one-shot HSE06 on r2SCAN+rVV10 orbitals and geometries gives a free-standing ZrO2 slab (parent phase: polar orthorhombic Pca21, orientation: (111), cation layers: 4) (polar c axis, bare surfaces) (remark: not checked against measurements; the k-mesh can miss a band edge) an ionization energy at the positive polar face of 6.85 eV, an ionisation energy I of the surface with negative bound charge of 7.91 eV, an electron affinity E_vac − E_C on the side with positive bound polarization charge of 2.38 eV, an electron affinity of the negative polar surface of 3.45 eV and a calculated band-gap energy (counting any surface states) of 4.5 eV.
one-shot HSE06 on r2SCAN+rVV10 orbitals and geometries predicts that a free-standing (010) film of 6 cation layers cut from monoclinic (P21/c) HfO2 (with 2 HCl taken up on each face per 26 Å² cell) (remark: not checked against measurements; sensitive to the arrangement of H; the k-mesh can miss a band edge) has an E_vac − E_VBM averaged over both surfaces of 8.51 eV, an E_vac − E_CBM averaged over both faces of 3.40 eV and a calculated band-gap energy (counting any surface states) of 5.1 eV.
one-shot HSE06 on r2SCAN+rVV10 orbitals and geometries predicts that a free-standing Hf0.5Zr0.5O2 slab (parent phase: polar orthorhombic Pca21, orientation: (010), cation layers: 6) (spontaneous polarization along c, Hf/Zr/Hf/Zr plane sequence, top and bottom surfaces each with 2 H2O added per 27 Å²) (remark: this method missed its lab check; sensitive to the arrangement of H; the k-mesh can miss a band edge) has an average bulk-referenced IP of the two surfaces of 7.76 eV.